Computed values

| formula | space group | theory | remark | highest phonon wavenumber at q = 0 (without LO–TO splitting) [cm⁻¹] |
|---|---|---|---|---|
| TiSi2C3 | I-4m2, No. 119 | PBEsol | without LO-TO splitting | 823 |